Computed values

PBE run on Li2Al2SiGe3O12 in P1 finished: orientationally averaged effective hole mass (harmonic average) = 2.401 m₀
SevenNet-0 (machine-learned potential) run on monoclinic Cd₄SSeTe₂ in #12 finished: lowest zone-center optical phonon frequency (negative if imaginary) = -47.48 cm-1